DFT (PBEsol) gives Cd3Sn2SSe4 (R3m) an E_form of -0.39 eV/atom.
DFT (r2SCAN) predicts that Ag4Sn (C2/m) has an E_form of 0.02 eV/atom.
SevenNet-0 (machine-learned potential) gives In2AsBi (I-42d) an E_form of -0.08 eV/atom.
DFT (PBEsol) gives Li2HgSiSe4 (I-42m) an E_form of -0.71 eV/atom.
hybrid DFT (HSE06) gives Ta5Ag3 (Cmm2) an E_form of 0.18 eV/atom.
DFT (r2SCAN) predicts that Ti4Co2LiIn4 (P2/m) has an E_form of -0.27 eV/atom.
HSE06+D3(BJ) predicts that HfZr2NbTe8 (P2/m) has an E_form of -0.88 eV/atom.
hybrid DFT (HSE06) gives Ti3MoGa2 (Cmmm) an E_form of -0.49 eV/atom.